First-principles data

[PBE0] PbCuAsS3 (Pmn21): low-frequency dielectric constant = 16.6; vs experiment: static permittivity = 40 (seligmannite, 295 K, at 2 GHz)